DFT results

1. rutile SnO2 (space group P42/mnm), Zn on Sn's site, charge -1, spin 1/2, about Cs symmetry, nucleus: Zn with 6 O at 2.01 to 2.28 Å, part of the defect, 2.28 Å from the atom with the most spin: r2SCAN on HSE06 geometries (remark: the isotropic part lacks core polarization) isotropic ⁶⁷Zn hyperfine coupling a -5.80 MHz, axial ⁶⁷Zn hyperfine coupling b (A∥ = a + 2b) -0.22 MHz
2. a 6-atom Nb cluster on monolayer WS2, lowest form found, unreacted with the surface: DFT (PBEsol) (remark: the same calculation in r2SCAN+rVV10 missed its lab check) energy per atom relative to the bulk metal 2.26 eV, energy to split into adsorbed clusters of 4 and 2 atoms 4.37 eV, energy to split into adsorbed clusters of 3 and 3 atoms 3.92 eV
3. w-aluminium nitride, nearest-neighbor Ca_Al–Li_Al pair, in its lowest form at each charge: DD-r2SCAN (remark: not checked against measurements) lowest principal value of the elastic dipole (positive if it expands the crystal) (charge -2, Fermi level at the valence band top) 1.7 eV, middle principal value of the elastic dipole (positive if it expands the crystal) (charge -2, Fermi level at the valence band top) 32.2 eV, highest principal value of the elastic dipole (positive if it expands the crystal) (charge -2, Fermi level at the valence band top) 32.8 eV
4. reaction Ti(C6H6)2* → Ti(C6H6)* + C6H6* on Si-terminated C54-TiSi2(111) precovered with 7.7 CH3 per nm², 1.82 nm² cell: RPBE//rev-vdW-DF2 (remark: the surface itself rearranges; it binds differently on the clean surface; the clean surface's value is doubtful) energy of the transition state less that on the clean surface, both relative to the gas 1.65 eV
5. H3O⁺-assisted cleavage of the Si–Ge bond by HF in water for the Si(OH)3-GeH3 cluster model of SiGe, 3 further explicit waters, etchant at 1 mol/L, its parts already together, associative path: ωB97M-V/SMD//B3LYP-D4 (remark: this method missed its lab check) electronic energy of the product complex relative to the separated reactants -163.9 kJ/mol
6. otherwise bare InP(111)A-(2 × 2) surface, reaction CH3* + H* → CH4(g) (recombinative desorption) at two bonded surface atoms (In-CH3 and P-H), 1.80 nm² cell: ωB97M-V//r2SCAN+rVV10 (remark: r2SCAN+rVV10 missed its lab check on barriers; a higher saddle may lie on the way) activation barrier 1.98 eV, reverse barrier (from the adsorbed products) 2.39 eV
7. W/o-HfO2/W stack in short circuit ((001)-oriented Pca2_1 film, (110)-oriented metal), 8 cation planes thick, bcc W strained to fit the film, abrupt single-domain model, polarization counted from cubic fluorite, with 1/2 O removed for each outermost cation at its top interface, polarized away from the top interface: TASK on r2SCAN+rVV10 geometries (remark: not checked against measurements) shift of the top interface's electron barrier from the stoichiometric interface's -0.04 eV
8. O interstitial near the amorphous HfO2/amorphous InGaZn4O7 interface, 1.0 Å into the amorphous InGaZn4O7 from interface 2, bonded to 2 O at charge +2, bonded to 2 Hf + 1 Zn at charge -2: TASK (remark: one site in one model; a metastable level in HSE06; the glass itself may hold the carrier; includes a wider rearrangement of the stack; not converged with the cell's size; its depth differs with its charge; the same calculation in HSE06 missed its lab check) transition level above valence band of amorphous InGaZn4O7 (-1/-2) 0.81 eV
9. Ru(0001) covered by a quarter monolayer of hcp-hollow O in a (2×2) structure, band of the C-H stretch of CH bonded to two C and Pt (4 modes per cell) at the reacting site after the step Pt(MeCp)Me3 → C9H15Pt* + H* (Pt(MeCp)Me3 dissociates at a C-H bond of the ring's methyl), 1.0 nm² cell: r2SCAN+rVV10 (remark: the product may have lower forms) mean length of the stretching bonds 1.081 Å, Cartesian force constant between the bond's two atoms (along the bond) 34.0 eV/Å²
10. bare β-Ga2O3(010), ligand transfer O* + CCl4 → O-CCl3* + Cl*, which hands Cl to a top Ga atom (originally bonded to 3 O), 1.37 nm² cell: RPBE//r2SCAN+rVV10 (remark: not checked against measurements; includes a rearrangement of the surface; its electronic state is in doubt; the path was followed in a higher electronic state; the surface is metastable, as it has a lower form) reverse barrier 2.72 eV
11. amorphous In-Ga-Zn-O (In:Ga:Zn = 1:4:1), O atom (bonded to 1 In and 2 Ga; 3.18 Å from the defect) at interstitial H (charge +1; as a hydroxyl; nearest metals Ga at 2.5 Å, Ga at 2.6 Å, Ga at 2.6 Å, Ga at 3.1 Å and Ga at 3.2 Å): r2SCAN meta-GGA (remark: such values missed their lab check; a learned potential made the glass) quadrupole coupling C_Q of ¹⁷O 4.17 MHz, field-gradient asymmetry η 0.66
12. amorphous In-Ga-Zn-O (In:Ga:Zn = 2:2:1), In atom (bonded to 6 O; 3.90 Å from the defect) at interstitial H (charge +1; as a hydroxyl; nearest metals In at 2.7 Å, Zn at 2.9 Å, In at 3.0 Å, Zn at 3.0 Å and In at 3.0 Å): HSE06 on r2SCAN geometries (remark: such values missed their lab check, which had only other elements; a learned potential made the glass; includes a lasting rearrangement of the glass; the sign means little, as η is near 1) quadrupole coupling C_Q of ¹¹⁵In 223 MHz